With r2SCAN, we obtain for Y2CoNiSn (Pm) a DOS within ~0.4 eV of E_F of 0.825 states/eV per atom and a mixing enthalpy with respect to Cmmm Y2Ni2Sn and Cmmm Y2Co2Sn of 68.97 meV atom⁻¹. With HSE06, we obtain for a neutral Sb vacancy (V_Sb) in hexagonal Ga3Sb3Sc10 (P-62m) (periodic cell with 32 atoms) a DOS within ~0.4 eV of E_F of 0.522 states/eV per atom.